Computed values

* the gas-phase protolysis Mo(CH2CHCH2)4 + HCl → Mo(CH2CHCH2)3Cl + CH3CHCH2: ωB97M-V//ωB97X-D3(BJ) (remark: this method missed its lab check on activation energies) relative enthalpy ΔH of the singlet TS in step 2 of 2 at 298 K (separated reactants as zero) 60.2 kJ mol⁻¹
* gas-phase dissociation LaCl2(OSiMe3)⁺ → LaCl(OSiMe3) + Cl⁺: ωB97M-V//ωB97X-D3(BJ) (remark: not checked against measurements) 0 K dissociation energy 9.39 eV
* W interstitial in a-LaAlO<sub>3</sub>, charge +2, mean over cells' lowest sites: r2SCAN meta-GGA (remark: a learned potential made the glass) QTAIM charge of W 1.38 e, total magnetic moment 2 μ_B
* amorphous In-Ga-Zn-O (In:Ga:Zn = 1:3:2), Ga atom (bonded to 5 O; to 4 O without the defect; 3.24 Å from the defect) at an O vacancy (charge 0; the missing O was bonded to 2 In, 1 Ga and 1 Zn; nearest metals In at 1.8 Å, Zn at 1.9 Å, In at 2.3 Å, Zn at 3.2 Å and Ga at 3.2 Å): HSE06 on r²SCAN geometries (remark: such values missed their lab check; a learned potential made the glass; includes a lasting rearrangement of the glass) C_Q (e²qQ/h) of ⁷¹Ga 37.5 MHz
* interstitial Pt atom in amorphous hydrogenated silicon nitride, a-SiN:H, containing 20 at.% H, charge +2, Fermi level at mid-gap, mean over cells' lowest sites: r2SCAN meta-GGA (remark: not checked against measurements; the glass is a bond-switching model; the glass settled further in some cells; charge or spin leaves the guest in some cells) solution energy with respect to elemental bulk Pt 3.59 eV, solution energy relative to a free Pt atom -2.07 eV
* quartz (SiO<sub>2</sub>) in P3<sub>2</sub>21, interstitial K atom adjacent to Al incorporated on the Si sublattice, in its lowest form at each charge: HSE06 hybrid DFT (remark: depends on the cell's size; not checked against measurements) relaxation volume of the defect with charge 0 44.1 Å3, dE_f/dε for biaxial strain in the (001) plane, tension positive, q = 0 -187 meV/%, dE_f/dε for uniaxial stress ∥ [100] (ε > 0 in tension, q = 0, min. over orientations) -119 meV/%, strain sensitivity of the defect formation energy under [100] uniaxial tensile stress, signed maximum over orientations (q = 0) -66 meV/%
* elementary step HCN* → CH* + N* on the Si termination of NbSi<sub>2</sub>(10-12) at 3.9 nm⁻² Cl precoverage, 1.53 nm² cell: RPBE//rev-vdW-DF2 (remark: the barrier may be far too high, as the path may not begin at the reactant's lowest pose) barrier height from the adsorbed reactant to the transition state 1.12 eV, E<sub>TS</sub> − E(separately adsorbed products) 1.98 eV, transition-state energy relative to that on the clean surface, both referenced to the gas phase 0.04 eV
* the reaction IrCl(CO)3* → Ir(CO)3* + Cl* on Al/Ir-terminated IrAl(110) precovered with 7.8 H per nm², 1.02 nm² cell: optB88-vdW//rev-vdW-DF2 (remark: the same calculation in rev-vdW-DF2 missed its lab check on clean surfaces' barriers) E<sub>TS</sub> − E(gas-phase reactant) -2.64 eV
* reaction AlH(CH<sub>3</sub>)<sub>2</sub>* → AlH(CH<sub>3</sub>)* + CH<sub>3</sub>* on Al-terminated Al<sub>3</sub>Ta(110) precovered with 3.6 N(CH<sub>3</sub>)<sub>2</sub> per nm², 1.4 nm² cell: RPBE//rev-vdW-DF2 (remark: the layer rearranges into a higher form than its reference, and a lower one may exist; only an estimate, as no saddle converged; the reactant is unbound in this method, so this means little) barrier height from the adsorbed reactant to the transition state 0.06 eV
* cubic HfC in Fm-3m, Ga incorporated on the Hf sublattice, rich limits set by the pure elements or spontaneous vacancies, ignoring other compounds: RPBE on r²SCAN geometries (remark: not checked against measurements) heat of solution of bulk gallium at the Hf-rich limit 4.88 eV, heat of solution of bulk gallium at the C-rich limit 3.76 eV
* interstitial oxygen near the interface between amorphous Al<sub>2</sub>O<sub>3</sub> and bixbyite In<sub>2</sub>O<sub>3</sub>(001), 2.7 Å into the amorphous Al2O3 from interface 2, bonded to 1 Al + 1 In + 1 O at charge +2, bonded to 3 Al at charge -2: r2SCAN meta-GGA (remark: one site in one model; the glass itself may hold the carrier; not converged with the cell's size; its depth differs with its charge; the same calculation in HSE06 missed its lab check) charge-transition level (+2/0) above the valence band edge of bixbyite In<sub>2</sub>O<sub>3</sub> 0.54 eV
* a-InGaO (In:Ga = 1:1), O vacancy holding one H (charge 0; with one electron trapped on metals): HSE06 on r²SCAN geometries (remark: not checked against measurements; a learned potential made the glass; such forms are almost never the stable ones; some sites may ionize in a larger cell; some sites have a separate and much higher structure than the next lower charge's) rms width of the whole ESR spectrum from In, Ga and H hyperfine splittings (mean of 12 sites) 400.5 mT, σ of the entire EPR pattern (In, Ga and H hfs), min of 12 sites 96.8 mT, largest overall EPR linewidth (standard deviation) from In, Ga and H hyperfine interactions across 12 sites 857.9 mT, standard deviation (1σ) across 12 sites of the overall rms ESR linewidth from In, Ga and H hyperfine coupling 296.3 mT